Q: What does r²SCAN+U+V (U and V by linear response) give for MnSiN2 (P4_12_12) (element: Mn)?
A: The maximum local magnetic moment (r2SCAN+U+V) is 4.11 Bohr magnetons.

Task: estimate the DFT-PBE result for BaEu2Au2As2 (Immm).
Answer: site magnetic moment (max.) 6.72 Bohr magnetons, volume magnetization μ_0M 0.84 T, Fermi-level spin polarization magnitude 88 % and energy change from FM to the most stable non-FM ordering 3 meV per magnetic atom

Q: What does r²SCAN+rVV10 give for Ba2Cu2USe5 (C2/m)?
A: The site magnetic moment (max.) is 2.03 Bohr magnetons and the volume magnetization μ_0M is 0.09 T.

Q: What does DFT-PBE give for Ce3PbB (Pm-3m)?
A: The magnetic moment per atom is 0.47 μB per atom.

Q: What does PBEsol+DMFT at 600 K, paramagnetic give for LiCoBO3 (P-1) (double counting: following, kelvin: 600)?
A: The DMFT band gap in the paramagnetic phase is 5.0 eV, the largest long-lived local moment along one axis in paramagnetic DMFT is 2.9 Bohr magnetons and the highest DMFT-calculated instantaneous local moment along the quantization axis is 2.89 Bohr magnetons.

Task: estimate the DFT-r2SCAN result for NiAs-type BaO.
Answer: magnetic moment per atom 0.00 μB per atom

Task: estimate the DFT-HSE06 result for β-BaCu2S2.
Answer: calculated VBM–CBM gap 1.49 eV
As measured, BaCu2S2 (α, Pnma) has a band gap of 2.3 eV.

Task: estimate the DFT-r2SCAN result for Zr2N (P-3m1).
Answer: density ρ 6.65 g cm⁻³, signed distance to the hull of all other phases (positive above) 38 meV per atom, cohesion energy 6.73 eV atom⁻¹ and density of states at the Fermi level 0.63 per eV per atom

Task: estimate the r²SCAN+U result for NaCoVSiO6 (C2) (remark: the magnetic order is undecided).
Answer: site magnetic moment (max.) 2.60 Bohr magnetons, volume magnetization μ_0M 0.30 T and energy change from FM to the most stable non-FM ordering 0.0 meV per magnetic atom

Task: estimate the DFT-PBE result for CaYSc2O5 (Cmcm).
Answer: formation enthalpy -3.21 eV atom⁻¹

Task: estimate the DFT-r2SCAN result for CuAlF5 (P2/m).
Answer: site magnetic moment (max.) 0.74 Bohr magnetons, volume magnetization μ_0M 0.00 T and energy change from FM to the most stable non-FM ordering -80.4 meV per magnetic atom

Q: What does DFT-r2SCAN give for MnCN2 (Pnnm)?
A: The signed distance to the hull of all other phases (positive above) is 56 meV per atom.

Q: What does r²SCAN+rVV10 with independent particles and HSE06's gap, where absorption reaches 1 per μm give for RbLaTe4 (P4/nbm) (gap: HSE06, wavelength: 589, thickness: 500) (remark: by direct transitions alone, 0.91 eV above the indirect gap)?
A: The photon energy at α = 1 × 10⁴ cm⁻¹ is 1.91 eV.

Task: estimate the DFT-r2SCAN result for SrSnN2 (Pna2_1).
Answer: atomic volume 17.6 A^3/atom

Q: What does DFT-r2SCAN give for Cs3LiPb4 (R3m)?
A: The magnetic moment per atom is 0.00 μB per atom.

Task: estimate the DFT-HSE06 result for CsNaGeF6 (F-43m).
Answer: calculated min. direct gap 8.40 eV

Q: What does DFT-r2SCAN give for TiMn2Pt3Sb3 (Cc)?
A: The site magnetic moment (max.) is 4.24 Bohr magnetons, the volume magnetization μ_0M is 0.58 T, the Fermi-level spin polarization magnitude is 100 % and the energy change from FM to the most stable non-FM ordering is 45 meV per magnetic atom.

Task: estimate the DFT-PBE result for Ni6AlSe2 (I-4m2).
Answer: modulus of elasticity in shear 40 GPa and tensile modulus 109 GPa

Task: estimate the r²SCAN+rVV10 result for Cs2K3AgAs2 (R-3m).
Answer: magnetic moment per atom 0.00 μB per atom

Q: What does DFT-r2SCAN give for Ti2Nb4HgZn (Pmmm)?
A: The density ρ is 8.73 g cm⁻³, the signed distance to the hull of all other phases (positive above) is 84 meV per atom, the cohesion energy is 4.64 eV atom⁻¹ and the density of states at the Fermi level is 1.28 per eV per atom.

Task: estimate the DFT-r2SCAN result for MgV2H7 (I4/mmm) (no spin).
Answer: atomic volume 6.1 A^3/atom

Task: estimate the DFT-r2SCAN result for CaMnGe2O6 (C2/c).
Answer: calculated min. direct gap 1.54 eV

Q: What does DFT-r2SCAN give for oP10-CrB4?
A: The density ρ is 4.34 g cm⁻³, the signed distance to the hull of all other phases (positive above) is -61 meV per atom, the cohesion energy is 5.92 eV atom⁻¹ and the density of states at the Fermi level is 0.07 per eV per atom.
As measured, it has a density of 4.25 g/cm³ (theoretical density).

Task: estimate the r²SCAN linear response, mean field result for alpha-MnSe (Fm-3m) (transition: Néel).
Answer: linear-response MFA antiferromagnetic transition temperature T_N 186 K

Q: What does DFT-r2SCAN give for CsMnO4 (I4_1/amd)?
A: The magnetic moment per atom is 0.00 μB per atom.

Q: What does r²SCAN+D4 give for Ag2PSe3 (P-1)?
A: The density ρ is 5.75 g cm⁻³ and the signed distance to the hull of all other phases (positive above) is 37 meV per atom.

Q: What does r²SCAN+U give for Mn5H2F8 (P4_2/mnm)?
A: The formation enthalpy is -2.33 eV atom⁻¹.

Task: estimate the DFT-r2SCAN result for Mg2Zr7Pt (P4mm).
Answer: density ρ 6.59 g cm⁻³, cohesion energy 5.10 eV atom⁻¹ and density of states at the Fermi level 0.825 per eV per atom

Q: What does DFT-r2SCAN give for KRhF6 (R-3)?
A: The density ρ is 3.71 g cm⁻³, the signed distance to the hull of all other phases (positive above) is -61 meV per atom and the cohesion energy is 3.51 eV atom⁻¹.

Task: estimate the HSEsol result for Na2AuP (Cmcm).
Answer: calculated min. direct gap 0.73 eV and density ρ 5.39 g cm⁻³

Task: estimate the DFT-r2SCAN result for Ca2Mo3O8 (R3m).
Answer: Raman shift of the strongest line above 50 cm⁻¹ 447 1/cm, Raman scattering efficiency of the strongest peak above 50 cm⁻¹ 1366.2 10⁻⁹ per cm and steradian, Raman efficiency summed over all non-longitudinal modes above 50 cm⁻¹ 7202.6 10⁻⁹ per cm and steradian, contribution of the strongest Raman mode to the total peak area above 50 cm⁻¹ (without longitudinal optical modes) 19 % and maximum zone-center phonon frequency without the nonanalytic correction 749 1/cm

Q: What does DFT-PBE give for Ho3IO8 (R-3m) (remark: 4f moments left out)?
A: The magnetic moment per atom is 0.00 μB per atom.